Sn3Pt12Ti [P4/mmm, No. 123] by r2SCAN => imaginary part of the dielectric constant due to interband transitions at 0.5 eV 22, imaginary part of the dielectric constant due to interband transitions at 0.75 eV 23, imaginary part of the dielectric constant due to interband transitions at 1 eV 31, imaginary part of the dielectric constant due to interband transitions at 1.25 eV 30, imaginary part of the dielectric constant due to interband transitions at 1.5 eV 32, imaginary part of the dielectric constant due to interband transitions at 2 eV 38
MgPd8Zn2 [C2/m] by r2SCAN => imaginary part of the dielectric constant due to interband transitions at 3 eV 11, imaginary part of the dielectric constant due to interband transitions at 5 eV 5.5
1T-PdS2 [P-3m1] by r2SCAN+rVV10 => imaginary part of the dielectric constant due to interband transitions at 0.5 eV 6.9, imaginary part of the dielectric constant due to interband transitions at 0.75 eV 22, imaginary part of the dielectric constant due to interband transitions at 1 eV 44, imaginary part of the dielectric constant due to interband transitions at 1.25 eV 49, imaginary part of the dielectric constant due to interband transitions at 1.5 eV 30, imaginary part of the dielectric constant due to interband transitions at 2 eV 27
Au4Cu15Ge [P4/mmm, No. 123] by r2SCAN => imaginary part of the dielectric constant due to interband transitions at 0.5 eV 108, imaginary part of the dielectric constant due to interband transitions at 0.75 eV 37, imaginary part of the dielectric constant due to interband transitions at 1 eV 16, imaginary part of the dielectric constant due to interband transitions at 1.25 eV 9.5, imaginary part of the dielectric constant due to interband transitions at 1.5 eV 7.2, imaginary part of the dielectric constant due to interband transitions at 2 eV 9.2
SnGa3Au4Ca2 [P-4m2, No. 115] by r2SCAN => imaginary part of the dielectric constant due to interband transitions at 0.5 eV 65, imaginary part of the dielectric constant due to interband transitions at 0.75 eV 49, imaginary part of the dielectric constant due to interband transitions at 1 eV 33, imaginary part of the dielectric constant due to interband transitions at 1.25 eV 29, imaginary part of the dielectric constant due to interband transitions at 1.5 eV 27, imaginary part of the dielectric constant due to interband transitions at 2 eV 15
ErSi2 [P6/mmm, No. 191] by r2SCAN => imaginary part of the dielectric constant due to interband transitions at 3 eV 11, imaginary part of the dielectric constant due to interband transitions at 5 eV 10
FrZnBi [P-6m2] by r2SCAN+rVV10 => imaginary part of the dielectric constant due to interband transitions at 3 eV 10, imaginary part of the dielectric constant due to interband transitions at 5 eV 3.6
Sn6V6Sc [P6/mmm, No. 191] by r2SCAN => imaginary part of the dielectric constant due to interband transitions at 3 eV 13, imaginary part of the dielectric constant due to interband transitions at 5 eV 15
La6NiAl2 [P-62m] by r2SCAN => imaginary part of the dielectric constant due to interband transitions at 3 eV 9.3, imaginary part of the dielectric constant due to interband transitions at 5 eV 5.1
Sn2Ni2La [P21/m, No. 11] by r2SCAN => imaginary part of the dielectric constant due to interband transitions at 0.5 eV 64, imaginary part of the dielectric constant due to interband transitions at 0.75 eV 38, imaginary part of the dielectric constant due to interband transitions at 1 eV 26, imaginary part of the dielectric constant due to interband transitions at 1.25 eV 20, imaginary part of the dielectric constant due to interband transitions at 1.5 eV 15, imaginary part of the dielectric constant due to interband transitions at 2 eV 12
Pd2Pt6Zn [P42/mnm] by r2SCAN => imaginary part of the dielectric constant due to interband transitions at 0.5 eV 168, imaginary part of the dielectric constant due to interband transitions at 0.75 eV 89, imaginary part of the dielectric constant due to interband transitions at 1 eV 55, imaginary part of the dielectric constant due to interband transitions at 1.25 eV 37, imaginary part of the dielectric constant due to interband transitions at 1.5 eV 30, imaginary part of the dielectric constant due to interband transitions at 2 eV 19
CuNiLaCa [Amm2, No. 38] by r2SCAN => imaginary part of the dielectric constant due to interband transitions at 3 eV 9.9, imaginary part of the dielectric constant due to interband transitions at 5 eV 3.8
Y2Pt3AgGe4 [P-4m2] by r2SCAN => imaginary part of the dielectric constant due to interband transitions at 0.5 eV 42, imaginary part of the dielectric constant due to interband transitions at 0.75 eV 28, imaginary part of the dielectric constant due to interband transitions at 1 eV 23, imaginary part of the dielectric constant due to interband transitions at 1.25 eV 22, imaginary part of the dielectric constant due to interband transitions at 1.5 eV 17, imaginary part of the dielectric constant due to interband transitions at 2 eV 11
Sr4Se3 [R-3m, No. 166] by r2SCAN+rVV10 => imaginary part of the dielectric constant due to interband transitions at 3 eV 0.30, imaginary part of the dielectric constant due to interband transitions at 5 eV 4.7
GaY3Si [Cmmm, No. 65] by r2SCAN => imaginary part of the dielectric constant due to interband transitions at 0.5 eV 47, imaginary part of the dielectric constant due to interband transitions at 0.75 eV 37, imaginary part of the dielectric constant due to interband transitions at 1 eV 32, imaginary part of the dielectric constant due to interband transitions at 1.25 eV 30, imaginary part of the dielectric constant due to interband transitions at 1.5 eV 26, imaginary part of the dielectric constant due to interband transitions at 2 eV 15
Co4MgGe6 [I-42m, No. 121] by r2SCAN => imaginary part of the dielectric constant due to interband transitions at 3 eV 18, imaginary part of the dielectric constant due to interband transitions at 5 eV 14
AlTi3O [Cmcm, No. 63] by r2SCAN => imaginary part of the dielectric constant due to interband transitions at 3 eV 14, imaginary part of the dielectric constant due to interband transitions at 5 eV 7.1
Sc2Cu5Zn12 [R-3m] by r2SCAN => imaginary part of the dielectric constant due to interband transitions at 3 eV 15, imaginary part of the dielectric constant due to interband transitions at 5 eV 5.7
Mg8Pd2Zn [C2/m] by r2SCAN => imaginary part of the dielectric constant due to interband transitions at 3 eV 6.4, imaginary part of the dielectric constant due to interband transitions at 5 eV 2.2
Co2SrB2 [I4/mmm, No. 139] by r2SCAN => imaginary part of the dielectric constant due to interband transitions at 3 eV 9.4, imaginary part of the dielectric constant due to interband transitions at 5 eV 5.3
RhRuNiCr [Pmmm, No. 47] by r2SCAN => imaginary part of the dielectric constant due to interband transitions at 0.5 eV 84, imaginary part of the dielectric constant due to interband transitions at 0.75 eV 58, imaginary part of the dielectric constant due to interband transitions at 1 eV 53, imaginary part of the dielectric constant due to interband transitions at 1.25 eV 48, imaginary part of the dielectric constant due to interband transitions at 1.5 eV 46, imaginary part of the dielectric constant due to interband transitions at 2 eV 47
CuP2 [C2/c, No. 15] by r2SCAN => imaginary part of the dielectric constant due to interband transitions at 0.5 eV 19, imaginary part of the dielectric constant due to interband transitions at 0.75 eV 15, imaginary part of the dielectric constant due to interband transitions at 1 eV 14, imaginary part of the dielectric constant due to interband transitions at 1.25 eV 8.7, imaginary part of the dielectric constant due to interband transitions at 1.5 eV 5.3, imaginary part of the dielectric constant due to interband transitions at 2 eV 11
AgZr2 [Cmcm, No. 63] by r2SCAN => imaginary part of the dielectric constant due to interband transitions at 3 eV 15, imaginary part of the dielectric constant due to interband transitions at 5 eV 6.3
Sn4Zn4Y3 [Immm, No. 71] by r2SCAN => imaginary part of the dielectric constant due to interband transitions at 0.5 eV 28, imaginary part of the dielectric constant due to interband transitions at 0.75 eV 24, imaginary part of the dielectric constant due to interband transitions at 1 eV 31, imaginary part of the dielectric constant due to interband transitions at 1.25 eV 30, imaginary part of the dielectric constant due to interband transitions at 1.5 eV 28, imaginary part of the dielectric constant due to interband transitions at 2 eV 21
Rh2Ca3Ge7 [Cmmm, No. 65] by r2SCAN => imaginary part of the dielectric constant due to interband transitions at 3 eV 12, imaginary part of the dielectric constant due to interband transitions at 5 eV 7.7
Rh3Sc2Si [R-3m, No. 166] by r2SCAN => imaginary part of the dielectric constant due to interband transitions at 3 eV 13, imaginary part of the dielectric constant due to interband transitions at 5 eV 8.1
Ni2MgP [Pnma, No. 62] by r2SCAN => imaginary part of the dielectric constant due to interband transitions at 0.5 eV 45, imaginary part of the dielectric constant due to interband transitions at 0.75 eV 33, imaginary part of the dielectric constant due to interband transitions at 1 eV 26, imaginary part of the dielectric constant due to interband transitions at 1.25 eV 27, imaginary part of the dielectric constant due to interband transitions at 1.5 eV 21, imaginary part of the dielectric constant due to interband transitions at 2 eV 18
Ba5Rh2Ag [I4/mcm] by r2SCAN => imaginary part of the dielectric constant due to interband transitions at 3 eV 9.1, imaginary part of the dielectric constant due to interband transitions at 5 eV 2.6
Al2AgFe [P4/mmm, No. 123] by r2SCAN => imaginary part of the dielectric constant due to interband transitions at 3 eV 14, imaginary part of the dielectric constant due to interband transitions at 5 eV 12
Zr4HfMg2 [Cmmm, No. 65] by r2SCAN => imaginary part of the dielectric constant due to interband transitions at 0.5 eV 90, imaginary part of the dielectric constant due to interband transitions at 0.75 eV 75, imaginary part of the dielectric constant due to interband transitions at 1 eV 58, imaginary part of the dielectric constant due to interband transitions at 1.25 eV 40, imaginary part of the dielectric constant due to interband transitions at 1.5 eV 29, imaginary part of the dielectric constant due to interband transitions at 2 eV 21
La2Au3Zn4In [P-4m2] by r2SCAN => imaginary part of the dielectric constant due to interband transitions at 3 eV 9.0, imaginary part of the dielectric constant due to interband transitions at 5 eV 7.9
Au4PtIr3La8 [R-3m, No. 166] by r2SCAN => imaginary part of the dielectric constant due to interband transitions at 3 eV 12, imaginary part of the dielectric constant due to interband transitions at 5 eV 7.4